Simulation summary

We ran r2SCAN+U on MnInCrO4 in Imma (at 600 K) and found that its phononic part of the thermal conductivity is 9.7 W m⁻¹ K⁻¹, its phonon thermal conductivity of the isotopically pure crystal is 9.8 W m⁻¹ K⁻¹, its κ_L at 100 nm grain size is 5.4 W m⁻¹ K⁻¹, its thermal diffusivity due to phonons is 3.0 mm²/s, its heat capacity at constant volume (C_v) is 3.23 MJ/(m³ K) and its specific-heat-weighted anharmonic phonon linewidth in percent of frequency is 2.3.
When Ga₂AgLiTe₄ in #82 (absolute temperature 300 K) is calculated with r2SCAN+rVV10, the phononic part of the thermal conductivity is 2.5 W m⁻¹ K⁻¹, the phonon thermal conductivity of the isotopically pure crystal is 2.5 W m⁻¹ K⁻¹, the κ_L at 100 nm grain size is 1.4 W m⁻¹ K⁻¹, the thermal diffusivity due to phonons is 1.9 mm²/s, the heat capacity at constant volume (C_v) is 1.32 MJ/(m³ K) and the specific-heat-weighted anharmonic phonon linewidth in percent of frequency is 1.7.
When Na₂Ba₂B₁₀O₁₉H₂ in #5 (absolute temperature 300 K) is calculated with r2SCAN, the phononic part of the thermal conductivity is 2.3 W m⁻¹ K⁻¹, the phonon thermal conductivity of the isotopically pure crystal is 2.3 W m⁻¹ K⁻¹, the κ_L at 100 nm grain size is 1.8 W m⁻¹ K⁻¹, the thermal diffusivity due to phonons is 1.0 mm²/s, the heat capacity at constant volume (C_v) is 2.19 MJ/(m³ K) and the specific-heat-weighted anharmonic phonon linewidth in percent of frequency is 2.6.
We ran r2SCAN+rVV10 on RhSF in #156 (absolute temperature 300 K) and found that its phononic part of the thermal conductivity is 36 W m⁻¹ K⁻¹, its phonon thermal conductivity of the isotopically pure crystal is 36 W m⁻¹ K⁻¹, its κ_L at 100 nm grain size is 20 W m⁻¹ K⁻¹, its thermal diffusivity due to phonons is 15 mm²/s, its heat capacity at constant volume (C_v) is 2.37 MJ/(m³ K) and its specific-heat-weighted anharmonic phonon linewidth in percent of frequency is 0.81.
We ran r2SCAN+rVV10 on Ga2TeS2 in I41md (at 600 K) and found that its phononic part of the thermal conductivity is 2.1 W m⁻¹ K⁻¹, its phonon thermal conductivity of the isotopically pure crystal is 2.1 W m⁻¹ K⁻¹, its κ_L at 100 nm grain size is 1.2 W m⁻¹ K⁻¹, its thermal diffusivity due to phonons is 1.3 mm²/s, its heat capacity at constant volume (C_v) is 1.59 MJ/(m³ K) and its specific-heat-weighted anharmonic phonon linewidth in percent of frequency is 2.7.
When CaBO₃H in #14 (absolute temperature 600 K) is calculated with r2SCAN, the phononic part of the thermal conductivity is 2.8 W m⁻¹ K⁻¹, the phonon thermal conductivity of the isotopically pure crystal is 2.8 W m⁻¹ K⁻¹, the κ_L at 100 nm grain size is 2.5 W m⁻¹ K⁻¹, the thermal diffusivity due to phonons is 0.91 mm²/s, the heat capacity at constant volume (C_v) is 3.03 MJ/(m³ K) and the specific-heat-weighted anharmonic phonon linewidth in percent of frequency is 5.4.
When Ag2Cr2GeS6 in C2/m (at 300 K) is calculated with r2SCAN, the phononic part of the thermal conductivity is 4.7 W m⁻¹ K⁻¹, the phonon thermal conductivity of the isotopically pure crystal is 4.7 W m⁻¹ K⁻¹, the κ_L at 100 nm grain size is 3.6 W m⁻¹ K⁻¹, the thermal diffusivity due to phonons is 2.6 mm²/s, the heat capacity at constant volume (C_v) is 1.78 MJ/(m³ K) and the specific-heat-weighted anharmonic phonon linewidth in percent of frequency is 6.1.
We ran r2SCAN on Sr2Sn3O8 in P63mc (at 300 K) and found that its lattice thermal conductivity κ_L in the a direction is 5.2 W m⁻¹ K⁻¹, its κ_L along b is 5.2 W m⁻¹ K⁻¹ and its κ_ph ∥ c is 4.0 W m⁻¹ K⁻¹.
When InAsO4 in Pnma (at 300 K) is calculated with r2SCAN, the phononic part of the thermal conductivity is 4.9 W m⁻¹ K⁻¹, the phonon thermal conductivity of the isotopically pure crystal is 4.9 W m⁻¹ K⁻¹, the κ_L at 100 nm grain size is 3.2 W m⁻¹ K⁻¹, the thermal diffusivity due to phonons is 2.2 mm²/s, the heat capacity at constant volume (C_v) is 2.26 MJ/(m³ K) and the specific-heat-weighted anharmonic phonon linewidth in percent of frequency is 2.3.
When FePO₄·H₂O in #15 (absolute temperature 300 K) is calculated with r2SCAN+U, the phononic part of the thermal conductivity is 5.8 W m⁻¹ K⁻¹, the phonon thermal conductivity of the isotopically pure crystal is 5.8 W m⁻¹ K⁻¹, the κ_L at 100 nm grain size is 4.4 W m⁻¹ K⁻¹, the thermal diffusivity due to phonons is 2.5 mm²/s, the heat capacity at constant volume (C_v) is 2.36 MJ/(m³ K) and the specific-heat-weighted anharmonic phonon linewidth in percent of frequency is 2.2.
We ran r2SCAN on orthorhombic NbBiO₄ (absolute temperature 600 K) and found that its lattice thermal conductivity κ_L in the a direction is 2.0 W m⁻¹ K⁻¹, its κ_L along b is 1.7 W m⁻¹ K⁻¹ and its κ_ph ∥ c is 1.4 W m⁻¹ K⁻¹.
We ran r2SCAN on CuLuO₂ in #166 (absolute temperature 300 K) and found that its phononic part of the thermal conductivity is 20 W m⁻¹ K⁻¹, its phonon thermal conductivity of the isotopically pure crystal is 20 W m⁻¹ K⁻¹, its κ_L at 100 nm grain size is 9.0 W m⁻¹ K⁻¹, its thermal diffusivity due to phonons is 8.6 mm²/s, its heat capacity at constant volume (C_v) is 2.33 MJ/(m³ K) and its specific-heat-weighted anharmonic phonon linewidth in percent of frequency is 1.5.